CS2 (Pna21), at 1.5 GPa by r2SCAN+D3(BJ) -> density ρ 1.852 g/cm³, mean nearest-neighbor separation 1.550 angstrom, minimum nearest-neighbour distance for C 1.549 angstrom [measured: CS2 (Cmce) at ambient pressure: density 1.554 g/cm³]
Sr$_4$MgSe$_5$ (I4/mmm, tetragonal) by HSE -> density ρ 4.402 g/cm³, mean nearest-neighbor separation 2.951 angstrom, length of lattice vector a 4.368 angstrom, c 30.43 angstrom, ⟨d$_{NN}$⟩ (Se site, 6-fold coordination) 3.074 angstrom
CoTiCl$_6$ (R-3, rhombohedral) by HSE -> density ρ 2.967 g/cm³, mean nearest-neighbor separation 2.358 angstrom, length of lattice vector a 6.160 angstrom, c 16.33 angstrom, ⟨d$_{NN}$⟩ (Co site, 6-fold coordination) 2.479 angstrom
Cu$_2$TiS$_2$Te (Imm2, orthorhombic) by GGA-PBEsol -> density ρ 4.982 g/cm³, mean nearest-neighbor separation 2.313 angstrom, length of lattice vector a 3.858 angstrom, cell parameter along the b axis 11.35 angstrom, c 5.584 angstrom, ⟨d$_{NN}$⟩ (Ti site, 2-fold coordination) 2.261 angstrom
Ta$_3$Pt$_2$Ni (P2$_1$/m, monoclinic) by GGA-PBEsol -> density ρ 17.25 g/cm³, mean nearest-neighbor separation 2.590 angstrom, length of lattice vector a 5.234 angstrom, cell parameter along the b axis 4.191 angstrom, c 8.732 angstrom, conventional unit-cell parameter β 94.31 °
Mg$_2$In$_2$O$_3$Te$_2$ (P-3m1, trigonal) by r2SCAN+D3(BJ) -> density ρ 5.905 g/cm³, mean nearest-neighbor separation 2.281 angstrom, length of lattice vector a 3.100 angstrom, c 19.65 angstrom, O-site bond distance averaged over the first neighbor shell 2.098 angstrom
MgB$_6$ (Pm-3m, cubic) by GGA-PBEsol -> density ρ 2.153 g/cm³, mean nearest-neighbor separation 1.840 angstrom, length of lattice vector a 4.097 angstrom, ⟨d$_{NN}$⟩ (Mg site, 24-fold coordination) 3.012 angstrom
ZnMnGe (P4/nmm, tetragonal) by GGA-PBEsol (remark: not the ground state) -> density ρ 7.587 g/cm³, mean nearest-neighbor separation 2.491 angstrom, length of lattice vector a 3.763 angstrom, c 5.964 angstrom, ⟨d$_{NN}$⟩ (Zn site, 9-fold coordination) 2.633 angstrom
FeAgCu2 (I-4m2) by GGA-PBEsol -> density ρ 9.391 g/cm³, mean nearest-neighbor separation 2.618 angstrom, length of lattice vector a 3.752 angstrom, c 7.304 angstrom, ⟨d$_{NN}$⟩ (Ag site, 12-fold coordination) 2.630 angstrom
ZrTaFe$_3$Co (R3m, rhombohedral) by GGA-PBEsol -> density ρ 10.67 g/cm³, mean nearest-neighbor separation 2.512 angstrom, length of lattice vector a 4.743 angstrom, c 11.95 angstrom, ⟨d$_{NN}$⟩ (Ta site, 16-fold coordination) 2.838 angstrom
SnAu$_2$Br$_8$ (P-1, triclinic) by r2SCAN+D3(BJ) -> density ρ 5.815 g/cm³, mean nearest-neighbor separation 2.500 angstrom, length of lattice vector a 5.808 angstrom, cell parameter along the b axis 7.794 angstrom, c 8.028 angstrom, Br-site bond distance averaged over the first neighbor shell 2.588 angstrom
Ba$_4$SbTe$_2$I (I4/mmm, tetragonal) by r²SCAN -> density ρ 4.890 g/cm³, mean nearest-neighbor separation 3.476 angstrom, length of lattice vector a 7.074 angstrom, c 14.29 angstrom, ⟨d$_{NN}$⟩ (I site, 6-fold coordination) 3.617 angstrom